DFT results

At the r2SCAN meta-GGA level, MgCaSi in No. 62 shows a net magnetic moment of 0.00 μB per atom.

At the r2SCAN meta-GGA level, RaPt2O4 in Pnma shows a formation energy of -1.30 eV per atom.

According to r2SCAN, of the electrons alone, at long wavelengths, UK2O4 in No. 139 has a refractive index of 1.887 and a birefringence of 0.246.

According to r2SCAN meta-GGA, SnPdLa in No. 186 has a net magnetic moment of 0.00 μB per atom.

At the DFT (PBEsol) level, K3BaMgSi in P4/nmm shows a formation energy of -0.18 eV per atom.

At the r2SCAN meta-GGA level, Al4Ru3Li in No. 123 shows a resistivity at 300 K of 15.5 μΩ cm.

According to r2SCAN meta-GGA, MgPtSi in Pnma has a formation energy of -0.77 eV per atom.

At the HSE06 hybrid DFT level, TlV3O8 in Pc shows a computed band gap of 2.87 eV.